With PBEsol, we obtain for the band of the antisymmetric deformation of CH3 bonded to C (mixed with the scissor of CH2 bonded to C and N; 5 modes per cell) at the reacting site after the step O-H* + SiMe3(NEt2) → O-SiMe2(NEt2)* + CH4 on amorphous SiO$_2$ with 4.1 OH/nm² (slab model with a cell area of 1.5 nm²) (remark: not checked against measurements; one small patch, and a learned potential made the glass; the product may have lower forms; rough, from few k-points) an in-plane infrared intensity I$_x$ + I$_y$ per cell of 48 km/mol.